product complex of the gas-phase ligand exchange Ru(Me-amd)2(CO)2 + Al(CH3)3 → Ru(Me-amd)(CH3)(CO)2 + Al(Me-amd)(CH3)2, singlet; Me-amd: N,N'-dimethylacetamidinate | ωB97X-D3(BJ) | entropy at 298 K and 1 bar relative to the separated reactants: -251.3 J/(mol K) | N-Al distance (additional bond between the two reactants): 1.90 Å | N-Al Mayer bond order (additional bond between the two reactants): 0.74 | total Hirshfeld charge on the first reactant's atoms: 0.27 e
O vacancy near the interface of monoclinic HfO2(001) on amorphous SiO2, 5.9 Å into the monoclinic HfO2 from interface 1, total charge 0, reaction: among the atoms of the O vacancy + H2, a step that breaks Hf-H, Hf-H and Hf-H and forms Hf-H and Hf-H | r2SCAN + harmonic transition-state theory (remark: one path at one site in one model; a more direct path may be much lower; only H's modes are counted, with one too many at the saddle; no tunnelling; not checked against measurements) | kinetic isotope effect on the forward rate, hydrogen over deuterium (at 125 °C): 1.4 | kinetic isotope effect on the forward rate, hydrogen over deuterium (at 400 °C): 1.1
wurtzite GaN doped with 25% Sc on the cation sites, (0001) film, biaxial strain ε = +1%, one quasi-random cation arrangement in a Ga36Sc12N48 cell | r2SCAN+rVV10 | effective coordination number of Ga: 4.0 | mean bond length of Ga: 1.963 Å | effective coordination number of Sc: 4.0 | mean bond length of Sc: 2.085 Å | effective coordination number of N: 3.9 | mean bond length of N: 1.987 Å
gas-phase reaction Ga(dmap) + H2O → Ga(OH) + Hdmap, dmap: 1-dimethylamino-2-propoxo | ωB97M-V//PBE0-D3(BJ) (remark: not checked against measurements; the saddle lies below the separated products; the reactants first form a complex; the barrier from the reactants' complex may be much higher) | activation enthalpy at 298 K (one step, from separated reactants): -15.1 kJ/mol | Gibbs energy of activation at 298 K and 1 bar (one step, from separated reactants): 33 kJ/mol | Gibbs energy of activation at 500 K and 1 bar (one step, from separated reactants): 66 kJ/mol | Gibbs energy of activation at 700 K and 1 bar (one step, from separated reactants): 98 kJ/mol
aqueous half-reaction [MoF2(OH)2(H2O)2] + H⁺ + e⁻ ⇌ [MoF2(OH)(H2O)3] | r2SCAN-D4/SMD//B3LYP-D4 with 12 explicit outer waters (remark: the method's mean absolute error on like measurements is 0.30 V) | standard reduction potential vs SHE: -0.30 V
NH2 on Ru(0001) in the presence of preadsorbed acac (2.5 ligands/nm²), 1.59 nm² cell, acac: acetylacetonate | rev-vdW-DF2 (remark: this method missed its lab check on clean surfaces) | formation energy (against NH3(g) and H2(g)): -0.71 eV
otherwise H-terminated Si(001)-(2×1), reaction SnCl4(g) → SnCl3* + Cl* (dissociative adsorption) at the two atoms of one dimer (bare Si and bare Si), surface supercell of 2.36 nm² | HSE06-D3(BJ)//r2SCAN+rVV10 (remark: not checked against measurements) | reaction energy (from the separated reactants to the product): -3.63 eV
AlB2-type LuB2 | r2SCAN + Boltzmann transport with electron-phonon scattering (remark: this method missed its lab check on Hall coefficients for a constant mean free path) | ordinary weak-field Hall coefficient at 295 K (negative if electron-like) (field along a): 0.643 ×10⁻¹⁰ m³/C | ordinary weak-field Hall coefficient at 295 K (negative if electron-like) (field along c): -0.668 ×10⁻¹⁰ m³/C | ordinary weak-field Hall coefficient at 295 K (negative if electron-like) (averaged over directions): 0.206 ×10⁻¹⁰ m³/C | phonon-limited Hall mobility at 295 K (from the means over directions): 2.1 cm²/(V s)
ZrF4 (β polymorph), (100) surface, reaction ZrH* + 3 F* → Zr vacancy + ZrHF3(g) at a top Zr atom (originally bonded to 6 F), cell area 1.54 nm² | RPBE//r2SCAN+rVV10 (remark: not checked against measurements) | desorption energy of the etch product: 0.79 eV
gas-phase formation of MoO2ClI and HCl from MoO2Cl2 and HI by protonolysis | CCSD(T)//ωB97X-D3(BJ) (remark: the same calculation in ωB97M-V missed its lab check on activation energies; its basis overbinds saddles with such heavy atoms, so the barrier is probably too low) | activation enthalpy at 298 K (from separated reactants, singlet path): 50.2 kJ/mol
amorphous In-Ga oxide (In:Ga = 1:2), O atom (neighbours Ga at 1.95 Å (which has 5 O), In at 2.10 Å (6 O), In at 2.11 Å (6 O); 3.62 Å from the defect) at an O vacancy (charge 0; the missing O was bonded to 2 In and 1 Ga; nearest metals Ga at 1.6 Å, In at 1.9 Å, In at 2.4 Å, Ga at 3.0 Å and Ga at 3.4 Å) | r²SCAN (remark: not checked against measurements; a learned potential made the glass; with the core hole its sign may differ) | initial-state O 1s binding-energy shift (relative to its element's mean in the defect-free film): -0.90 eV | initial-state O 1s binding-energy shift (relative to the same atom without the defect): -0.53 eV
hexagonal Hf (space group P6_3/mmc, no. 194), diffusion of interstitial ruthenium | PBEsol on r2SCAN geometries (remark: the same calculation in r2SCAN missed its lab check; a lower path may be missing) | energy of the highest saddle above the substitutional guest: 1.76 eV
substitutional P on the Se site in freestanding 1T-PtSe2 monolayer | rev-vdW-DF2 (remark: such values missed their lab check) | transition level above valence band (+1/0): 0.04 eV | transition level below conduction band (+1/0): 1.27 eV | transition level relative to the vacuum level (+1/0): -5.83 eV | transition level above valence band (0/-1): 0.91 eV | transition level below conduction band (0/-1): 0.39 eV | transition level relative to the vacuum level (0/-1): -4.95 eV
AlMe2Cl adsorbed on amorphous SiO2 with 4.1 OH per nm², coverage 0.69 per nm², intact | r2SCAN+rVV10 (remark: this method missed its lab check; one small patch, and a learned potential made the glass; counts from the monomer, though the vapour can be largely dimers; the surface is metastable, as it has a lower form) | adsorption energy (negative if bound): -1.57 eV
the reaction CH3CH2OH* + I* → CH3CH2O* + HI* on Mo(110) | rev-vdW-DF2 | O-H distance in the transition state (breaking bond): 1.96 Å | H-I distance in the transition state (forming bond): 1.72 Å | magnitude of the transition state's imaginary frequency (rigid slab): 334 cm-1 | net Bader charge on the adsorbate in the transition state: -0.68 e | zero-point correction to the forward barrier: -0.19 eV
the gas-phase reaction Sc(N(CH3)2)3 → Sc(CH3NCH2)(N(CH3)2) + HN(CH3)2 | ωB97M-V//PBE0-D3(BJ) (remark: this method missed its lab check on main-group barriers; the saddle lies below the separated products) | activation enthalpy at 298 K (one step): 157.2 kJ/mol
Cu (space group Fm-3m), Si migration by the vacancy mechanism, path: the lowest for long-range travel, on Cu's site, paired with a vacancy of Cu | RPBE (remark: a rival form or path lies close; the same calculation in PBEsol missed its lab check) | migration volume (positive if pressure raises the barrier): 2.1 Å³ | slope of the migration barrier with tensile biaxial strain in the (111) plane (minimum over orientations): -34 meV/% | slope of the migration barrier with tensile biaxial strain in the (111) plane (maximum over orientations): -10 meV/% | slope of the migration barrier with tensile strain under uniaxial stress along [100] (minimum over orientations): -46 meV/% | slope of the migration barrier with tensile strain under uniaxial stress along [100] (maximum over orientations): 19 meV/%
gaseous PI3, name: phosphorus triiodide | binary-encounter-Bethe (BEB) theory on Hartree-Fock orbitals with an ωB97M-V threshold (remark: not checked against measurements) | total electron-impact ionization cross section at 10 eV: 0.269 Å² | total electron-impact ionization cross section at 12 eV: 2.13 Å² | total electron-impact ionization cross section at 15 eV: 5.67 Å² | total electron-impact ionization cross section at 20 eV: 10.6 Å² | total electron-impact ionization cross section at 30 eV: 15.9 Å² | total electron-impact ionization cross section at 50 eV: 18.8 Å²
loss of one H atom from adsorbed Rh(CH2CHCH2)3 to the Rh(111) surface, leaving Rh(CH2CHCH2)2(CH2CHCH)* and H*, at a CH2CHCH2 precoverage of 3.2 per nm², A = 1.57 nm² | rev-vdW-DF2 (remark: this method missed its lab check on clean surfaces' barriers; it binds differently on the clean surface) | energy of the transition state less that on the clean surface, both relative to the gas: 1.19 eV
fcc Al(111) under a thin melt-quenched SiO2 layer, layer of 38 atoms per nm², mean of 2 samples, 111 Å² surface cell | r²SCAN (remark: a learned potential made the layer) | mean Al-O bond length between added atoms and the substrate: 1.83 Å | mean Al-Si bond length between added atoms and the substrate: 2.51 Å
cleavage of the WHCl3–H bond in gas-phase WH2Cl3 | PBE0-D3(BJ)//ωB97X-D3(BJ) (remark: not checked against measurements; a structure keeps a stray imaginary mode) | bond dissociation energy at 0 K: 2.13 eV
an adlayer of CH3C on Al-terminated Al3Ta(110), 1.4 nm² cell | optB88-vdW//rev-vdW-DF2 (remark: not checked against measurements; the surface itself rearranges; at best metastable in rev-vdW-DF2) | mean formation energy per adsorbate (10.0 per nm², against CH4(g) and H2(g)): 2.60 eV
reaction Ti(N(CH3)2)3Cp(g) + 2 SiCl4(g) + 5 H2(g) → TiSi2(s) + 3 CH3NCH2(g) + 5/2 C2H4(g) + 8 HCl(g) | CCSD(T) with measured sublimation enthalpies and rev-vdW-DF2's formation energy of the solid | reaction enthalpy at 298 K: 9.51 eV
a bilayer of α-In2Se3 (fourfold side down) with its upper layer shifted 5/12 of the cell's long diagonal from AbBcA AcCbA stacking, sites lettered from the bottom, anions in capitals, AbBcA BaAcB is at 1/3 | r2SCAN+rVV10 (remark: not checked against measurements; rough, as the gap is nearly or fully closed; a layer's own planes slip at some shifts, so it may keep its form only by symmetry) | energy relative to AbBcA BaAcB stacking: 10.11 meV per unit cell | interlayer spacing between the facing atomic planes: 3.161 Å | electrostatic potential step (vacuum above minus below): -2490.7 mV